Computed values

DFT (PBE) predicts that Mn2SSe (#156) ((10-10)-plane biaxial strain: -0.8%) (remark: not the ground state) has an atomic volume of 24.4 A^3/atom.
MACE-MPA-0 (machine-learned potential) gives BaSrRuPbO6 (#82) (remark: without LO-TO splitting) a maximum zone-center phonon frequency (no LO-TO splitting) of 483 cm⁻¹.
DFT (r2SCAN) predicts that Pb2ZrTiO6 (lead zirconate titanate 50/50) (#123) has a computed minimum direct band gap of 2.032 eV.
DFT (PBE) gives c-zirconium oxide a unit-cell parameter a of 5.112 angstrom, a D_calc of 6.127 g/cm^3 and a mean distance to the closest neighbouring atom of 2.213 angstrom. Experimentally, ZrO2 (Fm-3m) has a = 5.08 Å (fluorite) and a density of 5.89 g/cm³ (cubic, single crystal, synthetic gem cubic zirconia).
DFT (r2SCAN) gives a 2D sheet of BiSbI6 (ε = +2% along the shortest lattice translation, zero transverse strain) a computed minimum direct band gap of 2.646 eV.
DFT (PBE) gives TaNbO5 (Pm) (-2.25% uniaxial strain along [100]) (remark: doubtful) a directionally averaged hole effective mass (harmonic mean) of 2.227 m_0.
DFT (PBE) predicts that Ti3C2Si MAX phase ((0001)-plane biaxial strain: -3%) has an ε⊥ (normal to the (0001) plane) of 1.709 %.
DFT (PBE) gives PdNiSi4 (#166) a computed band gap Eg of 0.00 eV.
DFT (PBE) predicts that Ni2GeSi (#25) (+2.4% [100] uniaxial strain, lateral dimensions fixed) has a mean distance to the closest neighbouring atom of 2.370 angstrom, a shortest Si–X distance (X in the first shell) of 2.340 angstrom and a maximum first-shell Si–neighbour separation r_max of 2.801 angstrom.
PET-MAD-S 1.6 (machine-learned potential) predicts that CdMgSSe (P3m1) (+1.5% biaxial strain in the (0001) plane) has an atomic volume of 26.2 A^3/atom.
DFT (PBEsol) gives C54 TiSi2 (Fddd) (at 6 GPa) a maximum first-shell Si–neighbour separation r_max of 2.730 angstrom and a relative change in volume ΔV/V0 of -3.602 %.
PBE+D3(BJ) gives Hf2SSe3 (#156) (+2% equibiaxial strain in (0001), other strain components zero) a lowest optical phonon frequency at Γ (imaginary shown as negative) of 21.36 cm⁻¹.
DFT (LDA) gives ZnSnPb2O4 (I4mm) (remark: doubtful: it includes the strain energy of another functional's geometry) a ΔHf of -1.31 eV/atom.
Stillinger-Weber (force field) gives Cd2ZnTe3 (I-4m2) an atomic volume of 32.0 A^3/atom.
DFT (PBEsol) gives Fe2CoPt (#63) a computed band gap Eg of 0.00 eV.
MACE-MPA-0 (machine-learned potential) predicts that Hf4Zr2NbN7 (C2/m) has a lowest optical phonon frequency at Γ (imaginary shown as negative) of 85.53 cm⁻¹.
rev-vdW-DF2 predicts that PbSi5C5Sn (#156) ((0001)-plane biaxial strain: -0.8%) has a unit-cell parameter a of 3.096 angstrom, a lattice parameter c of 19.48 angstrom, a D_calc of 5.407 g/cm^3, a mean distance to the closest neighbouring atom of 1.997 angstrom, a shortest Sn–X distance (X in the first shell) of 2.248 angstrom and a maximum first-shell Sn–neighbour separation r_max of 2.248 angstrom.
DFT (PBEsol) gives ZrGeO4 (zirconium orthogermanate) (#115) (same cell size and shape as ZrTiO4) a mean distance to the closest neighbouring atom of 1.968 angstrom and a mean distance between the germanium site and the 4 closest atoms of 1.942 angstrom.
PET-OMAD-S (machine-learned potential) predicts that WMoO6 (#123) (remark: without LO-TO splitting) has a maximum zone-center phonon frequency (no LO-TO splitting) of 974 cm⁻¹.
DFT (PBEsol) gives KFeBr4 (#123) a magnetic moment of 0.00 μB/atom.
DFT (PBEsol) gives Ni2Ge (dinickel germanide) (#194) a D_calc of 9.200 g/cm^3, a mean distance to the closest neighbouring atom of 2.365 angstrom, a unit-cell parameter a of 3.974 angstrom, a lattice parameter c of 5.014 angstrom and a mean distance between the germanium site and the 11 closest atoms of 2.508 angstrom. Experiment gives it a = 3.934, c = 5.056 Å (B8_1).
HSE06@PBE predicts that WSeTe (#156) ((0001)-plane biaxial strain: -2.4%) has a computed band gap Eg of 0.93 eV.
DFT (LDA) predicts that cubic perovskite barium titanium oxide has a computed band gap Eg of 1.81 eV. Measurements on it find a band gap of 3.41 eV (thermal gap from high-temperature equilibrium conductivity (above 600 C), conductivity minimum vs PO2).
DFT (PBEsol) gives theta-aluminium oxide (#12) (+2.4% [001] uniaxial strain, lateral dimensions fixed) a mean distance to the closest neighbouring atom of 1.805 angstrom, a shortest Al–X distance (X in the first shell) of 1.767 angstrom and a maximum first-shell Al–neighbour separation r_max of 2.017 angstrom.